formula	symmetry	system	theory	remark	result
Hf₂ZrS₂Se₄	C2/m	biaxially strained by -3% in the (001) plane	PET-OMat-S+D3(BJ) (machine-learned potential)	-	energy relative to the unstrained cell 11.45 meV/atom; mean in-plane stress, positive in tension -2.762 GPa
CaAgRhH₆	F4̄3m	-	r²SCAN	doubtful	hole mass (harmonic mean over directions) 1.137 m_e
ScIrSn	F-43m	-	GGA-PBEsol	-	density of states within about 0.2 eV of the Fermi level 1.147 states/eV per atom; mean Fermi velocity 3.209 10⁵ m/s; shear modulus (Hill average) 38.31 GPa; Young's modulus (Hill average) 104.5 GPa; elastic constant C11 191.5 GPa; elastic constant C12 96.77 GPa
MgTiIrGa	F-43m	-	WC	-	hole mass (harmonic mean over directions) 0.712 m_e
PtAlGe	F4̄3m	in the unit cell of PtAlSn	r²SCAN	-	mean distance to the nearest neighbour 2.670 Å; mean distance from the Ge site to its 4 nearest neighbours 2.670 Å
TiCd₂	P4/nmm	in the unit cell of TiAg₂	LDA (VWN)	-	density of states within about 0.2 eV of the Fermi level 0.661 states/eV per atom
Al4P3As	P-4m2	-	GGA-PBEsol	-	elastic constant C13 62.93 GPa; elastic constant C33 122.1 GPa; elastic constant C44 57.70 GPa; Poisson's ratio (Hill average) 0.273; Vickers hardness (empirical estimate) 6.703 GPa; longitudinal speed of sound in a polycrystal 7.223 km/s
Sc2Co4BCSi2	Amm2	-	GGA-PBEsol	-	volume 11.2 Å³ per atom